First-principles data

We ran rev-vdW-DF2 on CNH2 adsorbed on Si-terminated IrSi(011) (axes b < a < c) and found that its shortest C–Ir bond length between adsorbate and surface is 1.96 angstrom, its adsorbate C–N bond length is 1.32 angstrom and its adsorbate N–H bond length is 1.02 angstrom.
When CH3C(CH)OH adsorbed on Ir(211) is calculated with rev-vdW-DF2, the shortest C–Ir bond length between adsorbate and surface is 2.04 angstrom, the longest C–H bond in the adsorbed species is 1.10 angstrom, the max. C-C bond length (adsorbate) is 1.50 angstrom, the adsorbate C–O bond length is 1.34 angstrom and the adsorbate O–H bond length is 0.99 angstrom.